According to PBEsol, rutile IrO2 has a phonon-limited resistivity at 300 K along the best direction of 7.01 μΩ cm, a ratio of the highest to the lowest resistivity by direction of 1.61, a phonon-limited resistivity at 77 K by Ziman's formula of 0.46 μΩ cm, a rise of the phonon-limited resistivity with temperature at 300 K of 0.56 % per K, a Drude lifetime of the electrons at 300 K of 39.1 fs and a plasma energy in PBEsol of 3.95 eV.
According to PBEsol, NaZr2CO2 (#164) has a phonon-limited resistivity at 300 K along the best direction of 17.66 μΩ cm, a ratio of the highest to the lowest resistivity by direction of 64.45, a phonon-limited resistivity at 77 K by Ziman's formula of 1.83 μΩ cm, a rise of the phonon-limited resistivity with temperature at 300 K of 0.45 % per K, a Drude lifetime of the electrons at 300 K of 10.1 fs and a plasma energy in PBEsol of 4.30 eV.
At the PBEsol level, PbNbSe2 (#187) shows a phonon-limited resistivity at 300 K along the best direction of 27.08 μΩ cm, a ratio of the highest to the lowest resistivity by direction of 3.61, a phonon-limited resistivity at 77 K by Ziman's formula of 6.83 μΩ cm, a rise of the phonon-limited resistivity with temperature at 300 K of 0.354 % per K, a Drude lifetime of the electrons at 300 K of 8.1 fs and a plasma energy in PBEsol of 4.13 eV.
According to r²SCAN, K2H (P-3m1) has a phonon-limited resistivity at 300 K along the best direction of 8.13 μΩ cm, a ratio of the highest to the lowest resistivity by direction of 62.93, a phonon-limited resistivity at 77 K by Ziman's formula in r2SCAN of 1.33 μΩ cm, a rise of the phonon-limited resistivity with temperature at 300 K in r2SCAN of 0.48 % per K, a Drude lifetime of the electrons at 300 K in r2SCAN of 62.5 fs and a plasma energy in r2SCAN of 2.54 eV.
According to PBEsol, CaYbIn4 (P-6m2) has a phonon-limited resistivity at 300 K along the best direction of 16.35 μΩ cm, a ratio of the highest to the lowest resistivity by direction of 2.50, a phonon-limited resistivity at 77 K by Ziman's formula of 4.10 μΩ cm and a rise of the phonon-limited resistivity with temperature at 300 K of 0.35 % per K.
At the r²SCAN level, Na3BaSrN (#160) shows a phonon-limited resistivity at 300 K along the best direction of 7.03 μΩ cm, a ratio of the highest to the lowest resistivity by direction of 22.07, a phonon-limited resistivity at 77 K by Ziman's formula in r2SCAN of 2.05 μΩ cm, a rise of the phonon-limited resistivity with temperature at 300 K in r2SCAN of 0.351 % per K, a Drude lifetime of the electrons at 300 K in r2SCAN of 31.2 fs and a plasma energy in r2SCAN of 3.90 eV.
At the PBEsol level, LuRh2Sn (#139) shows a phonon-limited resistivity at 300 K along the best direction of 5.66 μΩ cm, a ratio of the highest to the lowest resistivity by direction of 5.86, a phonon-limited resistivity at 77 K by Ziman's formula of 2.35 μΩ cm, a rise of the phonon-limited resistivity with temperature at 300 K of 0.35 % per K, a Drude lifetime of the electrons at 300 K of 17.1 fs and a plasma energy in PBEsol of 4.75 eV.
According to PBEsol, CoPdAs (P4/nmm) has a phonon-limited resistivity at 300 K along the best direction of 18.88 μΩ cm, a ratio of the highest to the lowest resistivity by direction of 1.49, a phonon-limited resistivity at 77 K by Ziman's formula of 4.08 μΩ cm, a rise of the phonon-limited resistivity with temperature at 300 K of 0.35 % per K, a Drude lifetime of the electrons at 300 K of 30.6 fs and a plasma energy in PBEsol of 2.75 eV.
At the PBEsol level, Mg6PdCd2 (#189) shows a phonon-limited resistivity at 300 K along the best direction of 7.43 μΩ cm, a ratio of the highest to the lowest resistivity by direction of 1.36, a phonon-limited resistivity at 77 K by Ziman's formula of 1.44 μΩ cm, a rise of the phonon-limited resistivity with temperature at 300 K of 0.36 % per K, a Drude lifetime of the electrons at 300 K of 16.4 fs and a plasma energy in PBEsol of 6.05 eV.
According to r²SCAN, LaIr2GeSi (#107) has a phonon-limited resistivity at 300 K along the best direction of 9.64 μΩ cm, a ratio of the highest to the lowest resistivity by direction of 3.01, a phonon-limited resistivity at 77 K by Ziman's formula in r2SCAN of 2.79 μΩ cm, a rise of the phonon-limited resistivity with temperature at 300 K in r2SCAN of 0.37 % per K, a Drude lifetime of the electrons at 300 K in r2SCAN of 16.9 fs and a plasma energy in r2SCAN of 4.08 eV.
According to r²SCAN, K3Ca2Cu2 (#187) has a phonon-limited resistivity at 300 K along the best direction of 6.10 μΩ cm, a ratio of the highest to the lowest resistivity by direction of 1.36, a phonon-limited resistivity at 77 K by Ziman's formula in r2SCAN of 1.31 μΩ cm, a rise of the phonon-limited resistivity with temperature at 300 K in r2SCAN of 0.35 % per K, a Drude lifetime of the electrons at 300 K in r2SCAN of 42.2 fs and a plasma energy in r2SCAN of 4.16 eV.
At the PBEsol level, Ba2Ru2AuB2 (#139) shows a phonon-limited resistivity at 300 K along the best direction of 64.42 μΩ cm, a ratio of the highest to the lowest resistivity by direction of 5.05, a phonon-limited resistivity at 77 K by Ziman's formula of 15.73 μΩ cm, a rise of the phonon-limited resistivity with temperature at 300 K of 0.37 % per K, a Drude lifetime of the electrons at 300 K of 5.4 fs and a plasma energy in PBEsol of 3.20 eV.
According to PBEsol, YSnGe (Cmcm) has a phonon-limited resistivity at 300 K along the best direction of 11.49 μΩ cm, a ratio of the highest to the lowest resistivity by direction of 2.94, a phonon-limited resistivity at 77 K by Ziman's formula of 3.03 μΩ cm, a rise of the phonon-limited resistivity with temperature at 300 K of 0.35 % per K, a Drude lifetime of the electrons at 300 K of 10.3 fs and a plasma energy in PBEsol of 5.28 eV.
At the r²SCAN level, LaRu2GeSi (#107) shows a phonon-limited resistivity at 300 K along the best direction of 10.78 μΩ cm, a ratio of the highest to the lowest resistivity by direction of 2.55, a phonon-limited resistivity at 77 K by Ziman's formula in r2SCAN of 2.83 μΩ cm, a rise of the phonon-limited resistivity with temperature at 300 K in r2SCAN of 0.37 % per K, a Drude lifetime of the electrons at 300 K in r2SCAN of 16.2 fs and a plasma energy in r2SCAN of 4.08 eV.
According to r²SCAN, SrCaNi2P2 (#194) has a phonon-limited resistivity at 300 K along the best direction of 12.14 μΩ cm, a ratio of the highest to the lowest resistivity by direction of 88.19, a phonon-limited resistivity at 77 K by Ziman's formula in r2SCAN of 2.29 μΩ cm, a rise of the phonon-limited resistivity with temperature at 300 K in r2SCAN of 0.38 % per K, a Drude lifetime of the electrons at 300 K in r2SCAN of 12.9 fs and a plasma energy in r2SCAN of 4.58 eV.
According to r²SCAN, CsRh2P2 (#139) has a phonon-limited resistivity at 300 K along the best direction of 13.73 μΩ cm, a ratio of the highest to the lowest resistivity by direction of 14.60, a phonon-limited resistivity at 77 K by Ziman's formula in r2SCAN of 2.36 μΩ cm, a rise of the phonon-limited resistivity with temperature at 300 K in r2SCAN of 0.39 % per K, a Drude lifetime of the electrons at 300 K in r2SCAN of 21.4 fs and a plasma energy in r2SCAN of 3.38 eV.
At the r²SCAN level, HfAs (#194) shows a phonon-limited resistivity at 300 K along the best direction of 20.15 μΩ cm, a ratio of the highest to the lowest resistivity by direction of 2.18, a phonon-limited resistivity at 77 K by Ziman's formula in r2SCAN of 5.88 μΩ cm, a rise of the phonon-limited resistivity with temperature at 300 K in r2SCAN of 0.35 % per K, a Drude lifetime of the electrons at 300 K in r2SCAN of 9.5 fs and a plasma energy in r2SCAN of 4.05 eV.
At the PBEsol level, Be2ZnP2 (#164) shows a phonon-limited resistivity at 300 K along the best direction of 32.73 μΩ cm, a ratio of the highest to the lowest resistivity by direction of 1.20, a phonon-limited resistivity at 77 K by Ziman's formula of 4.27 μΩ cm, a rise of the phonon-limited resistivity with temperature at 300 K of 0.41 % per K, a Drude lifetime of the electrons at 300 K of 13.3 fs and a plasma energy in PBEsol of 3.26 eV.
According to PBEsol, BaCuZnAs2 (#119) has a phonon-limited resistivity at 300 K along the best direction of 40.39 μΩ cm, a ratio of the highest to the lowest resistivity by direction of 1.18, a phonon-limited resistivity at 77 K by Ziman's formula of 8.87 μΩ cm, a rise of the phonon-limited resistivity with temperature at 300 K of 0.34 % per K, a Drude lifetime of the electrons at 300 K of 7.8 fs and a plasma energy in PBEsol of 3.84 eV.
According to PBEsol, Li2PdGa (#216) has a phonon-limited resistivity at 300 K along the best direction of 8.44 μΩ cm, a ratio of the highest to the lowest resistivity by direction of 1.00, a phonon-limited resistivity at 77 K by Ziman's formula of 1.39 μΩ cm, a rise of the phonon-limited resistivity with temperature at 300 K of 0.37 % per K, a Drude lifetime of the electrons at 300 K of 10.4 fs and a plasma energy in PBEsol of 7.47 eV.
According to PBEsol, BiThTe (#129) has a phonon-limited resistivity at 300 K along the best direction of 11.14 μΩ cm, a ratio of the highest to the lowest resistivity by direction of 14.26, a phonon-limited resistivity at 77 K by Ziman's formula of 3.46 μΩ cm, a rise of the phonon-limited resistivity with temperature at 300 K of 0.34 % per K, a Drude lifetime of the electrons at 300 K of 15.6 fs and a plasma energy in PBEsol of 4.41 eV.
At the r²SCAN level, K2Au (#139) shows a phonon-limited resistivity at 300 K along the best direction of 36.21 μΩ cm, a ratio of the highest to the lowest resistivity by direction of 2.37, a phonon-limited resistivity at 77 K by Ziman's formula in r2SCAN of 10.98 μΩ cm, a rise of the phonon-limited resistivity with temperature at 300 K in r2SCAN of 0.34 % per K, a Drude lifetime of the electrons at 300 K in r2SCAN of 13.3 fs and a plasma energy in r2SCAN of 2.86 eV.
At the PBEsol level, KPdH2 (#123) shows a phonon-limited resistivity at 300 K along the best direction of 3.25 μΩ cm, a ratio of the highest to the lowest resistivity by direction of 22.72, a phonon-limited resistivity at 77 K by Ziman's formula of 0.35 μΩ cm, a rise of the phonon-limited resistivity with temperature at 300 K of 0.62 % per K, a Drude lifetime of the electrons at 300 K of 37.7 fs and a plasma energy in PBEsol of 5.22 eV.
At the PBEsol level, ScIrBi (#216) shows a phonon-limited resistivity at 300 K along the best direction of 28.95 μΩ cm, a ratio of the highest to the lowest resistivity by direction of 1.00, a phonon-limited resistivity at 77 K by Ziman's formula of 5.22 μΩ cm, a rise of the phonon-limited resistivity with temperature at 300 K of 0.35 % per K, a Drude lifetime of the electrons at 300 K of 9.2 fs and a plasma energy in PBEsol of 4.28 eV.
According to r²SCAN, YbYSn4 (#38) has a phonon-limited resistivity at 300 K along the best direction of 19.69 μΩ cm, a ratio of the highest to the lowest resistivity by direction of 1.82, a phonon-limited resistivity at 77 K by Ziman's formula in r2SCAN of 5.68 μΩ cm, a rise of the phonon-limited resistivity with temperature at 300 K in r2SCAN of 0.344 % per K, a Drude lifetime of the electrons at 300 K in r2SCAN of 7.6 fs and a plasma energy in r2SCAN of 4.87 eV.
At the PBEsol level, LiSrAuBiAs (P4/nmm) shows a phonon-limited resistivity at 300 K along the best direction of 21.12 μΩ cm, a ratio of the highest to the lowest resistivity by direction of 22.42, a phonon-limited resistivity at 77 K by Ziman's formula of 7.15 μΩ cm, a rise of the phonon-limited resistivity with temperature at 300 K of 0.34 % per K, a Drude lifetime of the electrons at 300 K of 10.3 fs and a plasma energy in PBEsol of 3.91 eV.
At the PBEsol level, Ag4O (#215) shows a phonon-limited resistivity at 300 K along the best direction of 49.32 μΩ cm, a ratio of the highest to the lowest resistivity by direction of 1.00 and a resistivity at 300 K of a square wire 8 nm wide of 133.9 μΩ cm.
According to PBEsol, β-LiAl (Fd-3m) has a phonon-limited resistivity at 300 K along the best direction of 35.23 μΩ cm, a ratio of the highest to the lowest resistivity by direction of 1.00, a phonon-limited resistivity at 77 K by Ziman's formula of 4.40 μΩ cm, a rise of the phonon-limited resistivity with temperature at 300 K of 0.39 % per K, a Drude lifetime of the electrons at 300 K of 14.9 fs and a plasma energy in PBEsol of 3.06 eV.
According to PBEsol, TaIn5S2 (#187) has a phonon-limited resistivity at 300 K along the best direction of 18.65 μΩ cm, a ratio of the highest to the lowest resistivity by direction of 3.70, a phonon-limited resistivity at 77 K by Ziman's formula of 5.53 μΩ cm, a rise of the phonon-limited resistivity with temperature at 300 K of 0.34 % per K, a Drude lifetime of the electrons at 300 K of 5.5 fs and a plasma energy in PBEsol of 6.00 eV.
At the PBEsol level, B1 ScSe shows a phonon-limited resistivity at 300 K along the best direction of 42.89 μΩ cm, a ratio of the highest to the lowest resistivity by direction of 1.00, a phonon-limited resistivity at 77 K by Ziman's formula of 8.44 μΩ cm, a rise of the phonon-limited resistivity with temperature at 300 K of 0.35 % per K, a Drude lifetime of the electrons at 300 K of 3.1 fs and a plasma energy in PBEsol of 6.11 eV.
According to r²SCAN, Pt3CdIn2 (#191) has a phonon-limited resistivity at 300 K along the best direction of 5.12 μΩ cm, a ratio of the highest to the lowest resistivity by direction of 4.34, a phonon-limited resistivity at 77 K by Ziman's formula in r2SCAN of 2.16 μΩ cm, a rise of the phonon-limited resistivity with temperature at 300 K in r2SCAN of 0.35 % per K, a Drude lifetime of the electrons at 300 K in r2SCAN of 14.1 fs and a plasma energy in r2SCAN of 5.74 eV.
At the r²SCAN level, YRu2Ga2B (#123) shows a phonon-limited resistivity at 300 K along the best direction of 25.26 μΩ cm.